Simulation summary

| Crystal | Symmetry | System | Theory | Remark | Quadrupole coupling eQVzz/h of ⁹³Nb [MHz] |
|---|---|---|---|---|---|
| monoclinic HfO2 | P21/c | In on Hf's site next to Nb on Hf's site, charge -1, spin 1/2, about C1 symmetry, nucleus: Nb with 7 O at 1.94 to 2.27 Å, part of the defect and with the most spin | DD-PBE0 on HSE06 geometries | not checked against measurements | 119 |